derived from AMSET without the carriers' screening of phonons (r2SCAN's bands fitted to HSE06's, with spin-orbit coupling), and from the phonons' Boltzmann equation (r2SCAN) run on CdZn4Se5 in No. 119 finished: peak figure of merit with electrons at 900 K for the lattice scaled from 300 K = 0.196
Boltzmann equation in r2SCAN run on NaInS2 in No. 166 finished: share of the lattice thermal conductivity that is tunnelling between modes at 300 K by the Boltzmann equation in r2SCAN = 5.89 %, ratio of the best direction's lattice thermal conductivity to the worst's at 300 K by the Boltzmann equation in r2SCAN = 1.78, lattice thermal conductivity in its worst direction at 300 K by the Boltzmann equation in r2SCAN = 1.90 W/(m K), mean width of the phonons, as a share of their frequency, at 300 K by the Boltzmann equation in r2SCAN = 3.70 %, mean lattice thermal conductivity in r2SCAN at 300 K = 2.88 W/(m K)
linear response in r2SCAN run on ScAlGe in No. 63 finished: electron-phonon coupling λ = 0.33
r2SCAN meta-GGA run on alpha-PbO2-type titanium dioxide finished: density = 4.33 g/cm³, energy above competing phases = 8 meV/atom, cohesive energy = 6.76 eV/atom; vs experiment: density = 4.39 g/cm³ (srilankite); TiO2 (phase not stated): cohesive energy = 6.3 eV per atom (298 K)